Calculated properties

According to rev-vdW-DF2, Ge₂PBr (Pmn2₁) has a formation energy of -0.28 eV/atom.

According to GGA-PBE, Li2CS2O (Cc) (remark: doubtful: it includes the strain energy of another functional's geometry) has a formation energy of -0.94 eV/atom.

According to PBE+D3(BJ), InAlGa2O6 (R3) (remark: doubtful: it includes the strain energy of another functional's geometry) has a formation energy of -2.10 eV/atom.

At the GGA-PBE level, Fe₃RuZn₂Ge₂ (I4mm) shows a formation energy of 0.04 eV/atom.

According to PBE+D4, Ga₅P₃As₂ (I-4m2) (remark: doubtful: it includes the strain energy of another functional's geometry) has a formation energy of -0.37 eV/atom.

At the GGA-PBE level, SrZrAg₂Ga₂ (Imm2) shows a formation energy of -0.27 eV/atom.

According to PET-OMat-S (machine-learned potential), Fe2SbAsS2 (P-1) has a formation energy of -0.39 eV/atom.

According to PET-OMat-S (machine-learned potential), Ga₃P₂As (I-4m2) has a formation energy of -0.38 eV/atom.